Simulation summary

1. TiAu3 (I4/mmm), (100) surface, 6.4 Å film: PBE γ_surf 1.19 J m-2
2. Ti3Sn (#63), (001)-oriented surface, 4.7-Å-thick slab: PW91 (remark: doubtful: it includes the strain energy of another functional's geometry) γ_surf 1.57 J m-2
3. CuSe2 (Pnnm), Cd substituting for Cu, 1 in 8: PET-MAD-S 1.6 (machine-learned potential) energy of substitution -0.51 eV
4. rubidium aluminate (#33), (100)-oriented surface, 8.5-Å-thick slab: PBE conduction band minimum below the vacuum level 0.81 eV
5. rock salt lead(II) telluride (#225), (110)-oriented surface, 18.2-Å-thick slab: PBE VBM depth below vacuum 4.49 eV; vs experiment: PbTe (Fm-3m): ionisation energy = 5 eV (photoemission threshold)
6. NiAgCu2 (#119), (100)-oriented surface, 5.5-Å-thick slab: PBEsol γ_surf 1.75 J m-2
7. HfZrTi2Si4Ge4 (P2): PET-OMat-S (machine-learned potential) speed of sound (shear waves, polycrystal) 3.549 km s⁻¹, Debye temperature ΘD from the average sound velocity 460.8 K
8. MgCd2Zn3O6 (#157): PBEsol harmonic mean of the directional hole effective masses 0.399 m0, GH 30.59 GPa, VRH Young's modulus 84.75 GPa, highest phonon frequency at q = 0 for the cell used in the calculation 567.1 1/cm, CdZnO2–MgZnO2 mixing energy (P3m1 endmembers as reference) -6.363 meV/atom, ν_VRH 0.385
9. InN (F-43m), (110) surface, 14.1 Å film: PBEsol γ_surf 1.45 J m-2
10. CrB-type ZrNi, (010)-oriented surface, 14.8-Å-thick slab: EAM (force field) γ_surf 2.03 J m-2
11. Cs4CaPbSn2Br12 (#139): PBE electron effective mass 0.22 m0
12. Pt (Fm-3m), neutral N interstitial, 27-atom cell, from the pure elements: optB86b-vdW (remark: doubtful: it includes the strain energy of another functional's geometry) defect formation energy 2.42 eV
13. ZrSb, (001) thin film, thickness of about 8 Å, with substitution of the outermost Sb by Pb: PBE WF 3.81 eV
14. ordered In0.5Al0.5P0.5Sb0.5 (#160), neutral Al-on-Sb antisite defect, 28-atom supercell: AM05 D(E) averaged from about 0.4 eV below to about 0.4 eV above EF 0.327 states/eV per atom
15. AuSbTe2 (R3m), (11-20) surface, 4.2 Å film: PBE conduction band minimum below the vacuum level 3.51 eV
16. RuRhO4 (P21/c), As substituting for O (next to 2 Rh and 1 Ru), 12.5% As: optB88-vdW D(E) averaged from about 0.4 eV below to about 0.4 eV above EF 0.528 states/eV per atom